Simulation summary

Task: estimate the r2SCAN+D3(BJ)-ATM result for neutral interstitial S in CuLaBaS₂Se (Cmcm) (supercell size: 36 atoms, reference: pure elements).
Answer: formation energy 0.5 eV

Q: What does LDA give for MnTl₂Br₂Cl₄ (I4/mmm)?
A: The volume per atom is 24 A^3/atom.

Q: What does r2SCAN give for a neutral Te vacancy in a sheet of NbMo2Se4Te2 (27-atom cell)?
A: The separation of the outermost nuclei along the surface normal is 3.980 Å, the average outward displacement of the defect's nearest neighbors is -0.102 Å and the displacement d_max of the most displaced host atom is 0.226 Å.

Q: What does r2SCAN give for the (10-10) surface of Y2CuAl3 (P63/mmc) (9.5 Å film)?
A: The surface energy σ is 1.3 J m-2.

Task: estimate the r2SCAN result for the (110) surface of FePt5 (P4/mmm) (7.7 Å film).
Answer: spin polarisation near the Fermi level -15.53 % and largest on-site spin moment 3.554 μ_B

Q: What does HSE06+D3(BJ) give for P incorporated on the S sublattice (site 4 of 5) in Mo₃ZrS₅Te₃ (P3m1) (site fraction 1/20) (remark: doubtful: the run may have ended in a false, metastable or unconverged electronic or spin state)?
A: The total magnetization of the cell is 0.726 μ_B and the largest on-site spin moment is 0.178 μ_B.

Task: estimate the MS-B86bl result for the (101) surface of TiZn (P4/mmm) (18.0 Å film).
Answer: work function Φ 4.2 eV

Task: estimate the r2SCAN result for As incorporated on the Si sublattice (3-fold site) in Ni₂Hf₂Si₃ (P2₁/m) (site fraction 1/12).
Answer: ΔE_sub 0.8 eV

Task: estimate the PET-OMat-S (machine-learned potential) result for a neutral Cu interstitial defect in SnTiBa₂O₆ (Amm2) (supercell size: 30 atoms, reference: pure elements).
Answer: formation energy 4.1 eV

Q: What does MS1 give for a neutral W vacancy defect in InPt₆W (P4/mmm) (supercell size: 32 atoms)?
A: The near-Fermi-level density of states (DOS, window half-width ≈ 0.4 eV) is 0.535 states/eV per atom.

Task: estimate the r2SCAN result for neutral interstitial As in PdRuAs (F4̄3m) (supercell size: 48 atoms).
Answer: displacement d_max of the most displaced host atom 0.129 Å

Q: What does r2SCAN give for Ga₂InTe₄ (I4̄2m)?
A: The near-Fermi-level density of states (DOS, window half-width ≈ 0.2 eV) is 0.343 states/eV per atom.

Q: What does r2SCAN+D3(BJ)+SOC give for the Ag₅Au₇(010) surface (C2/m) (13.0 Å slab) (remark: doubtful: it includes the strain energy of another functional's geometry)?
A: The surface energy σ is 1.5 J m-2.

Task: estimate the r2SCAN+rVV10 result for Ga₂NiRuLa (P4/nmm).
Answer: E_f -0.5 eV per atom

Q: What does HISS give for the (010) surface of La2Mn2CGe2 (C2/m) (10.2 Å film)?
A: The calculated band gap E_g is 0.0 eV.

Q: What does r2SCAN+D4 give for In incorporated on the Se sublattice in CaSeO₃ (P2₁/c) (site fraction 1/8)?
A: The ΔE_sub is 1.4 eV.

Q: What does PBEsol give for the (010) surface of AgMnO4 (P21/c) (8.3 Å film)?
A: The surface energy σ is 0.2 J m-2.

Task: estimate the PET-OMat-S (machine-learned potential) result for Re₃MnSr₄Si₄ (I4̄2m) (remark: not the ground state).
Answer: v_t (polycrystal) 1.597 km/s and elastic Debye temperature θ_D 183.9 K

Task: estimate the PBEsol result for the (001) surface of Y2PtSi (P21/m) (21.9 Å film).
Answer: near-Fermi-level density of states (DOS, window half-width ≈ 0.2 eV) 0.474 states/eV per atom

Q: What does HSEsol give for the CuNi₂(001) surface (C2/c) (4.0 Å slab) (remark: doubtful: it includes the strain energy of another functional's geometry)?
A: The surface energy σ is 1.5 J m-2.

Q: What does vdW-DF3-opt1 give for MoNbGe₄ (C2/m)?
A: The near-Fermi-level density of states (DOS, window half-width ≈ 0.4 eV) is 0.340 states/eV per atom.

Q: What does r2SCAN+D3(BJ) give for TiHf₃Se₆Te₂ (P2/m)?
A: The cell length a is 6.500 Å, the b is 3.746 Å and the unit-cell parameter c is 12.71 Å.

Q: What does HSE12s give for the PtRhScY(110) surface (P4mm) (4.7 Å slab) (remark: doubtful: it includes the strain energy of another functional's geometry)?
A: The surface energy σ is 1.2 J m-2.

Q: What does r2SCAN give for Zn incorporated on the Mg sublattice in GaPt₂Mg (I4/mmm) (site fraction 1/8)?
A: The ΔE_sub is 0.8 eV.